Calculated properties

Within DFT-HSE06, the neutral point defect O_i in Sc2Ga2AlN5 (C2/m, monoclinic) (30-atom cell) is found to have a largest shift of a host atom of 0.718 Å.

A (110)-oriented surface of Mn3Co5Ni2 (P4/mmm, tetragonal) (5.2 Å film) was studied in DFT-r2SCAN (remark: not the ground state), where its work function equals 4.42 eV.

MgYCu (P-62m, hexagonal) was studied in HSEsol, where its density of states within about 0.4 eV of the Fermi level equals 0.688 states/eV per atom.

Within DFT-r2SCAN, a (001)-oriented surface of Ir2NiO6 (P4_2/mnm, tetragonal) (13.9 Å film) is found to have a density of states within about 0.2 eV of the Fermi level of 0.286 states/eV per atom, a spin polarisation near the Fermi level of 14.33 % and a largest spin moment on one atom of 1.542 μB.

Within DFT-r2SCAN, a (10-10)-oriented surface of Ru3Co (P6_3/mmc, hexagonal) (9.1 Å film) is found to have a density of states within about 0.2 eV of the Fermi level of 1.010 states/eV per atom, a spin polarisation near the Fermi level of 14.07 % and a largest spin moment on one atom of 1.669 μB.

A (010)-oriented surface of zinc metatitanate (Cmc2_1, orthorhombic) (6.8 Å film) was studied in DFT-HSE06, where its electron affinity equals 3.26 eV.

Na4H4Cl5F3 (Cm, monoclinic) was studied in r²SCAN+D3(BJ) (remark: doubtful: it includes the strain energy of another functional's geometry), where its formation energy equals -1.74 eV/atom.

CrMoFe (Cmmm, orthorhombic) was studied in DFT-PBEsol, where its magnetic moment equals 0.66 μB/atom.

Cr2Co (I4/mmm) was studied in MEAM (force field) (remark: doubtful: it relaxed to a cell whose proportions differ from the given one's by over 8%), where its bulk modulus equals 176 GPa.

The neutral point defect v_Ni in Ni2VPO7 (Cm, monoclinic) (33-atom cell, from the pure elements) was studied in DFT-r2SCAN, where its formation energy equals 3.60 eV.

Within PET-OMAD-S (machine-learned potential), C substituting for B in BaIr2BP (I4mm) (1 in 5) is found to have a substitution energy of 1.90 eV.

The point defect Ca_Sr in SrIn2SnO6 (R3, rhombohedral) (1 in 4) was studied in optB88-vdW (remark: doubtful: it includes the strain energy of another functional's geometry), where its substitution energy equals -0.24 eV.

Fe3Co4Pt3Ni2 (Pm, monoclinic) was studied in DFT-r2SCAN, where its lattice constant a equals 6.451 Å, its lattice constant b equals 2.794 Å and its lattice constant c equals 8.400 Å.

Within optPBE-vdW, Co3Al4 (R3m, rhombohedral) is found to have a density of states within about 0.4 eV of the Fermi level of 0.804 states/eV per atom, a spin polarisation near the Fermi level of -32.01 % and a largest spin moment on one atom of 1.278 μB.

A slab model of the (11-20) surface of HgBiAs (about 8 Å thick, with In for the outermost Hg) was studied in v2-sregTM, where its work function equals 3.85 eV.

Within DFT-HSE06, the neutral point defect V_Ru (site 1 of 2) in ruthenium (R-3m, rhombohedral) (36-atom cell, from the pure elements) (remark: doubtful: it includes the strain energy of another functional's geometry) is found to have a formation energy of 2.77 eV.

Within DFT-PBEsol, a (100) film of YPd2Ga (about 7 Å thick, with Si for the outermost Ga) (remark: doubtful: the average over energy may be far from the value at the Fermi level itself, and can even change the other way) is found to have a density of states within about 0.2 eV of the Fermi level of 0.728 states/eV per atom.

Within PBEsol+DMFT, the point defect N_O (2-fold site) in glaserite-type Rb3NaRu2O8 (1 in 24) is found to have a largest lasting moment of a d shell in the paramagnet of 1.291 μB and a largest instantaneous moment of a d shell of 1.966 μB.

The neutral point defect As_Ni in SrNi2As2O8 (R-3, rhombohedral) (52-atom cell, from the pure elements) was studied in SOGGA (remark: doubtful: it includes the strain energy of another functional's geometry), where its formation energy equals 1.33 eV.

A (110) film of Y2CuGa (about 7 Å thick, with Au for the outermost Ga) was studied in DFT-PBEsol, where its mean distance to the nearest neighbour equals 2.913 Å, its height between the outermost atoms equals 4.899 Å and its distance from a replaced site to the nearest atom of the rest of the film equals 2.888 Å.

Within r²SCAN+SOC, a (110)-oriented surface of Pd8Cu (I4/mmm, tetragonal) (5.8 Å film) (remark: doubtful: it includes the strain energy of another functional's geometry) is found to have a surface energy of 1.71 J/m2.

A 2D slab of ZrTi2SnSe8 (C2/m, monoclinic) (1 layer) was studied in r²SCAN+D3(BJ), where its calculated band gap equals 0.00 eV.

A (101)-oriented surface of Sc5RhPd4 (P4/mmm, tetragonal) (12.8 Å film) was studied in DFT-HSE06 (remark: doubtful: it includes the strain energy of another functional's geometry), where its surface energy equals 1.68 J/m2.

A (001)-oriented surface of Au6In3Sb2 (P2_1/c, monoclinic) (9.8 Å film) was studied in HISS (remark: doubtful: it includes the strain energy of another functional's geometry), where its surface energy equals 0.39 J/m2.

A (100)-oriented surface of BaYNO (Pca2_1, orthorhombic) (3.6 Å film) was studied in HISS, where its calculated band gap equals 1.98 eV.

Within r²SCAN+rVV10, the point defect Ag_Pt in BaPtSi3 (I4mm, tetragonal) (1 in 5) is found to have a substitution energy of 2.11 eV.

Within DFT-r2SCAN, Pb substituting for Ti (6-fold site) in Ti4AlN3 (P63/mmc) (4.17% Pb) is found to have a lattice constant a of 3.007 Å, a lattice constant c of 23.71 Å, a mean distance from the doped site to its 6 nearest neighbours of 2.376 Å and a change in volume per atom of 3.145 %.

Within TPSS, a neutral Hf-on-Ge antisite in HfGe3Si2N8 (R3m) (28-atom cell, from the pure elements) (remark: doubtful: it includes the strain energy of another functional's geometry) is found to have a formation energy of -2.62 eV.

Mg2Au3Ag3Hg (Cm) was studied in DFT-PBEsol, where its density equals 12.40 g/cm³, its mean distance to the nearest neighbour equals 2.828 Å, its lattice constant a equals 9.420 Å, its lattice constant b equals 4.029 Å, its lattice constant c equals 8.812 Å and its β of the conventional cell equals 111.2 °.

Within r²SCAN+D3(BJ), the neutral point defect V_O (site 6 of 6) in Cd3InAlO6 (R3m, rhombohedral) (33-atom cell, from the pure elements) (remark: doubtful: it includes the strain energy of another functional's geometry) is found to have a formation energy of 3.86 eV.

Within DFT-r2SCAN, Rh3Sn4 (P-1) is found to have a density of states within about 0.4 eV of the Fermi level of 0.482 states/eV per atom.

Ca3SeTe2 (P-3m1, trigonal) was studied in DFT (LDA), where its hole mass (harmonic mean over directions) equals 0.315 m_e.